Computed values

We ran harmonic transition-state theory on optB88-vdW//rev-vdW-DF2 on the reaction Hf(N(CH3)2)(NH2)(Cp)* + H* → Hf(NH2)(Cp)* + HN(CH3)2* on Hf/N-terminated HfN(100) (remark: the same calculation in rev-vdW-DF2 missed its lab check on barriers; the saddle is only one stage's, and another may be higher; DFT didn't follow the whole path) and found that its log10(kf/s⁻¹) at 200 °C, per site at unit coverages is -9.9, its log10(kf/s⁻¹) at 300 °C, per site at unit coverages is -5.8, its log10(kf/s⁻¹) at 400 °C, per site at unit coverages is -3.0 and its log₁₀(k_−1/s⁻¹), reverse step, per site with θ = 1 for each reacting adsorbate, T = 300 °C is 4.0.
When an O atom (bonded to 2 In and 1 Ga; 3.51 Å from the defect) at an O vacancy (charge +2; the missing O was bonded to 1 In and 2 Ga; nearest metals Ga at 2.1 Å, In at 2.3 Å, Ga at 2.4 Å, Ga at 3.0 Å and In at 3.5 Å) in amorphous InGaO_x (In/Ga = 1/1) is calculated with HSE06 on r²SCAN geometries (remark: such values missed their lab check; a learned potential made the glass), the electric quadrupole coupling constant C_Q of the O-17 nucleus is 5.46 MHz.
We ran PBEsol on the band of the C-H stretch of CH bonded to two C and Ru (5 modes per cell) at the reacting site after the step RuCp2 → Ru(C5H5)* + C5H5* on Ir(111), with a quarter layer of O in fcc hollows (2×2) (1.0 nm² cell) (remark: the product may have lower forms) and found that its average interatomic distance in the bonds that stretch is 1.091 Å.
We ran HSE06-D3(BJ)//r²SCAN+rVV10 on the reaction Ge(hfac)3* + Hhfac(g) → Ge(hfac)4* + H* (on O) at a top Ge atom (originally bonded to 5 O) on pristine rutile GeO2(110) (simulation cell with a 1.43 nm² cross-section parallel to the surface) (remark: not checked against measurements; a state may be metastable; crowded by its periodic images; sensitive to the slab's thickness) and found that its reaction energy of the ligand's uptake is 0.00 eV.
When V_Ge near the interface of a pseudomorphic Ge film on Si(001) (Δz = 3.6 Å into Ge from interface 1, site with coordination 4 (all Ge)) is calculated with HSE06 (remark: one site in one model), the net magnetic moment (spin only) in charge state 0 is 0.00 μB and the nearest Ge–Ge spacing across the vacancy for q = 0 is 2.81 Å.
We ran HSE06 ΔSCF on r²SCAN+rVV10 geometries on a C atom (in C5H7O2; bonded to O and 2 C; one of 2 alike) of reacted acetylacetone (enol) (split into C5H7O2 (on Si) and H (on N)) on clean β-Si3N4(10-10) surface (0.76 nm⁻² coverage) (remark: its lab check passed, but had no case like this; other products may be lower; less sure, as electrons probably drifted into a level that the hole pulls down) and found that its C 1s core ionization energy (relative to the vacuum level of the surface with no adsorbate, calibrated using one experimental peak) is 293.03 eV.
When Ta substituting for one Ni atom 5.2 Å beneath the (100) surface of ferromagnetic Ni is calculated with BEEF-vdW on rescaled rev-vdW-DF2 geometries (remark: the same calculation in rev-vdW-DF2 missed its lab check on pure metals), the Ta-on-Ni substitutional formation energy E_form with chemical potentials from the elemental solids (Ni ferromagnetic) is -0.90 eV.
We ran r2SCAN on Ru-for-Si substitution at the (101) twin interface in MnP-type NiSi (most energetically favourable site, 1 impurity atom per 1.01 nm²) and found that its shortest Ru–Si interatomic distance involving the solute is 2.41 Å, its shortest Ru–Ni interatomic distance involving the solute is 2.66 Å, its Bader charge of the Ru solute is -0.37 e and its ruthenium solute atomic volume from Voronoi analysis is 14.8 Å³.